DFT (r2SCAN) gives half-Heusler RhHfSb a G of 70.9 GPa, an E-modulus of 184 GPa, a Poisson's ratio of 0.30, a density of 10.9 g/cm^3, a B of 155 GPa and an A^U of 0.03.
DFT (r2SCAN) gives La2MnRh2 (Immm) a G of 16.1 GPa, an E-modulus of 45.3 GPa, a Poisson's ratio of 0.41, a density of 8.04 g/cm^3, a B of 82.7 GPa and an A^U of 2.2.
r2SCAN+rVV10 gives AgCuIn2Se4 (I-42m) a G of 17.5 GPa, an E-modulus of 47.7 GPa, a Poisson's ratio of 0.37, a density of 5.77 g/cm^3, a B of 59.9 GPa and an A^U of 1.1.
DFT (r2SCAN) gives SnZn₁₆Sc₂ (R3m, rhombohedral) a G of 55.7 GPa, an E-modulus of 139 GPa, a Poisson's ratio of 0.25, a density of 7.08 g/cm^3, a B of 92.6 GPa and an A^U of 0.05.
DFT (r2SCAN) gives Sn₃LaBa₄O₁₂ (Im-3m, cubic) a G of 69.1 GPa, an E-modulus of 177 GPa, a Poisson's ratio of 0.28, a density of 6.60 g/cm^3, a B of 134 GPa and an A^U of 0.23.
DFT (r2SCAN) gives SrMg10Zn2 (Fmmm) a G of 25.2 GPa, an E-modulus of 62.4 GPa, a Poisson's ratio of 0.24, a density of 2.58 g/cm^3, a B of 39.5 GPa and an A^U of 0.28.
DFT (r2SCAN) predicts that Ga₄PtIr₃ (P4/mmm, tetragonal) has a G of 59.2 GPa, an E-modulus of 163 GPa, a Poisson's ratio of 0.38, a density of 15.4 g/cm^3, a B of 227 GPa and an A^U of 1.5.
DFT (r2SCAN) gives NiZr₂Sc (Cmcm, orthorhombic) a G of 37.1 GPa, an E-modulus of 97.8 GPa, a Poisson's ratio of 0.32, a density of 5.97 g/cm^3, a B of 88.4 GPa and an A^U of 0.19.
DFT (r2SCAN) predicts that Al₂C (P6₃/mmc, hexagonal) has a G of 102 GPa, an E-modulus of 243 GPa, a Poisson's ratio of 0.19, a density of 2.78 g/cm^3, a B of 131 GPa and an A^U of 1.1.
r2SCAN+U predicts that MoTaTiO₆ (P-31c, trigonal) has a G of 101 GPa, an E-modulus of 258 GPa, a Poisson's ratio of 0.28, a density of 6.81 g/cm^3, a B of 185 GPa and an A^U of 0.61.
r2SCAN+rVV10 predicts that Sc₃SbTe₂ (Immm, orthorhombic) has a G of 37.6 GPa, an E-modulus of 95.5 GPa, a Poisson's ratio of 0.27, a density of 5.62 g/cm^3, a B of 69.3 GPa and an A^U of 1.5.
DFT (r2SCAN) gives Al₃PdRu₂ (Cmmm, orthorhombic) a G of 122 GPa, an E-modulus of 305 GPa, a Poisson's ratio of 0.25, a density of 8.02 g/cm^3, a B of 207 GPa and an A^U of 0.01.